Calculated properties

At the r2SCAN+U level, LiHg$_2$Ni$_4$AlO$_8$(110) (P2/m, No. 10) shows an ionization potential (IP) of 5.52 eV.